DFT results

* Ga3PAs2 in No. 9: PBE energy relative to the Imm2 order -0.567 meV/atom
* Zr2SrBaO6 in No. 123, P4/mmm atomic arrangement with 33% mixed pairs: PBE (remark: doubtful: the cells may differ in a second way, such as a distortion that only some of them made, so their differences needn't come from the stated change) energy relative to the Imm2 order 9.941 meV/atom